DFT results

| formula | space group | theory | remark | maximum spin polarization of the current over all directions [%] | max. AM spin splitting [eV] | average AM spin splitting [eV] |
|---|---|---|---|---|---|---|
| B2 MnNi | Pm-3m | DFT-r2SCAN | not an altermagnet | 0.00 | 0.00 | 0.000 |
| Sr2Cu(SeO3)2Cl2 | P21/c | DFT-r2SCAN | not an altermagnet | 0.00 | 0.00 | 0.000 |